Computed values

## conversion of surface-bound Mo((CH3)3CN)2Cl2 into Mo(CH3C(CH2)(CH3)N)((CH3)3CN)Cl2* and an adsorbed H atom on a (110) molybdenum surface with 14.3 coadsorbed Zn atoms per nm², A = 1.75 nm²
harmonic transition-state theory on RPBE//rev-vdW-DF2 results
remark: may be too fast, as any rise to the separated fragments isn't counted
common logarithm of the reaction probability per molecule striking the surface from the gas at 300 °C: -30.0

## reaction Ru(EtCp)(dmpd)* → Ru(dmpd)* + (EtCp)* on Ru(0001) precovered with 7.5 CO per nm², 1.59 nm² cell, dmpd: 2,4-dimethylpentadienyl
harmonic transition-state theory on r2SCAN+rVV10//rev-vdW-DF2 results
remark: the same calculation in rev-vdW-DF2 missed its lab check on clean surfaces' barriers; a lower path may have been missed; any barrier to entering the layer is left out; the saddle is mainly another motion than the bond's breaking; may be too fast, as any rise to the separated fragments isn't counted
log₁₀ of the reaction probability per gas-surface collision at 300 °C, without blocking by the layer: 0.0